First-principles data

Task: estimate the r²SCAN result for O-site C complexed with added H near the boundary between amorphous Al$_{2}$O$_{3}$ and the (001) face of bixbyite In$_{2}$O$_{3}$ (in the amorphous Al$_{2}$O$_{3}$, 0.4 Å away from interface 1) (remark: one site in one model; not checked against measurements).
Answer: H binding energy at fixed charge state q = -1 (free-atom reference, positive = bound) 4.28 eV

Task: estimate the r²SCAN result for a Ga atom (bonded to 4 O; 3.05 Å from the defect) at interstitial H (charge +1; as a hydroxyl; nearest metals In at 2.6 Å, In at 2.7 Å, In at 2.8 Å, In at 2.9 Å and Ga at 3.1 Å) in amorphous In-Ga-Zn-O (In:Ga:Zn = 4:2:3) (remark: such values missed their lab check; a learned potential made the glass).
Answer: ⁷¹Ga quadrupolar coupling constant C_Q 13.9 MHz and electric field gradient asymmetry parameter 0.41

Q: What does PBEsol give for Sr/Ta co-doped tetragonal Hf$_{0.5}$Zr$_{0.5}$O$_{2}$ (P42/nmc) with 6.25% Sr and 12.5% Ta on the cation sites (no applied stress, one SQS realization with cell contents Hf$_{13}$Zr$_{13}$Ta$_{4}$Sr$_{2}$O$_{64}$) (remark: not checked against measurements; the tetragonal cell is distorted, and is tetragonal only on average)?
A: The orientationally averaged ε$_{∞}$ is 5.43.

Q: What does LC-ωPBE-D3(BJ)/SMD//B3LYP-D4 give for aqueous Si-O scission with H$_{2}$F$_{3}$⁻ as the etching species (Si(OSiH$_{3}$)(OH)F-OSiH$_{3}$ cluster for SiO$_{2}$) (associative attack at 1 molar etchant, with 3 more water molecules included explicitly) (remark: this method missed its lab check; in ωB97M-V/SMD it lies below a neighboring minimum, so is no barrier from that side)?
A: The G(TS2) − G(separated reactants) for H transfer at 25 °C is 38.6 kJ/mol.

Task: estimate the rev-vdW-DF2 result for the band of the N-H stretch of hydrogen-bonded NH2 bonded to Si (the lower in wavenumber of 2 such; one mode per cell) at the reacting site before the step N-Hf(NH2)(NMe2)2* + NH3 → N-Hf(NH2)2(NMe2)* + HNMe2 (earlier: Hf(NMe2)4 binds at N-H and loses NMe2 as HNMe2, then NH3 replaces the grafted group's NMe2 with NH2, releasing HNMe2) on β-Si$_{3}$N$_{4}$(0001) with 6.0 NH$_{2}$/nm² and 6.0 NH/nm² (supercell cross-section 1.5 nm²) (remark: such values missed their lab check in r2SCAN+rVV10).
Answer: harmonic frequency 3179 cm^-1

Task: estimate the PBEsol on HSE06 geometries result for Sn-site Zn complexed with O-site F in cassiterite (tin dioxide) (charge 0, spin 1/2, about Cs symmetry, nucleus: F with 2 Sn at 2.11 to 2.12 Å, part of the defect, 3.33 Å from the atom with the most spin).
Answer: local spin population from Voronoi analysis 0.000 electrons

Task: estimate the r2SCAN+rVV10 on rev-vdW-DF2 geometries result for an ordered monolayer of the phosphonic acid C11H25O4P (R-PO(OH)2 → RPO3H* + H*, R = 11-hydroxyundecyl, H* on a surface anion) on bare rutile TiO2(110) (2.61 molecules per nm², 1 per cell) (remark: this kind of calculation missed its lab check; sensitive to the slab's thickness; such changes were mostly too negative).
Answer: work function change upon coating (vacuum level shift, no band bending) -0.42 eV

Q: What does PBEsol on HSE06 geometries give for an interstitial H atom complexed with Al-site Li in aluminum nitride (charge +1, spin 1, about Cs symmetry, nucleus: H with 1 N at 1.02 Å and 1 Li at 1.91 Å, part of the defect, 2.75 Å from the atom with the most spin) (remark: the ground state is unsure)?
A: The ¹H isotropic hyperfine coupling constant is 0.56 MHz, the ¹H dipolar hyperfine coupling T (A∥ = a$_{iso}$ + 2T) is 1.09 MHz and the local spin population from Voronoi analysis is 0.009 electrons.